Simulation summary

Bi$_{2}$Pd$_{3}$Hf$_{3}$Sb [P$\bar{6}$, no. 174] | PET-OMat-S (machine-learned potential) | ω$_{max}$(Γ) of the simulation cell 202.1 cm-1
1T-VS$_{2}$, Sb incorporated on the vanadium sublattice (Sb$_{V}$), 1-in-9 replacement | r2SCAN+D3(BJ) | D(E) averaged from about 0.4 eV below to about 0.4 eV above E$_{F}$ 0.378 states/eV per atom | spin polarization ratio near the Fermi energy 74.95 % | total spin magnetic moment of the cell 8.887 μB | maximum local spin moment 1.328 μB
BiInAu [C2/m, no. 12] | r2SCAN | unit cell dimension a 7.927 Å | b lattice parameter 4.578 Å | lattice constant c 9.146 Å | mass density 10.89 g/cm³ | mean nearest-neighbour distance 2.830 Å | mean nearest-neighbour (NN) distance of bismuth for a coordination number of 3 2.952 Å
Cu$_{2}$NiFe [P4mm, no. 99] | PET-OMat-S (machine-learned potential) | E$_{form}$ 0.0 eV atom⁻¹
Ni$_{3}$Pt$_{2}$Co$_{2}$(001) slab [I4/mmm, no. 139], t$_{film}$ = 12.2 Å | r2SCAN | specific surface energy 1.7 J m-2
PtBaN [P4$_{2}$/mmc, no. 131], neutral interstitial O atom (O$_{i}$), supercell size: 24 atoms | MGGAC | D(E) averaged from about 0.4 eV below to about 0.4 eV above E$_{F}$ 0.327 states/eV per atom
Mo$_{4}$W$_{2}$Ta$_{2}$Ti(100) slab [C2/m, no. 12], t$_{film}$ = 19.2 Å | HSE06 (remark: doubtful: it includes the strain energy of another functional's geometry) | specific surface energy 3.4 J m-2
ZnIr$_{7}$ [Fm$\bar{3}$m, no. 225] | SCAN+rVV10 (remark: doubtful) | D(E) averaged from about 0.4 eV below to about 0.4 eV above E$_{F}$ 0.764 states/eV per atom
BiSb$_{6}$As [R3m, no. 160] | PBEsol | E$_{form}$ 0.0 eV atom⁻¹
fcc Zr | r2SCAN | calculated VBM–CBM gap 0.0 eV; vs experiment: Zr (phase not stated): band gap 0 eV (a metal, no gap)
CuO [P42/mmc], Ge substituting for O, 25% Ge | r2SCAN | unit cell dimension a 3.220 Å | lattice constant c 5.028 Å | ⟨d⟩ from the doped site to its 4 NNs 2.242 Å | atomic volume change ΔΩ/Ω$_{0}$ 21.43 %
Cu$_{4}$PdTa [F$\bar{4}$3m, no. 216], Pt incorporated on the Pd sublattice (Pt$_{Pd}$), 1-in-4 replacement | HISS | D(E) averaged from about 0.4 eV below to about 0.4 eV above E$_{F}$ 0.331 states/eV per atom